PBE run on cubic Ba₂O₆SnTa (Fm3̄m, No. 225) (remark: doubtful: the cell and its end members may not have kept one structure) finished: ΔE_mix vs. Pm3̄m BaSnO₃ and Pm3̄m BaTaO₃ = -45.53 meV per atom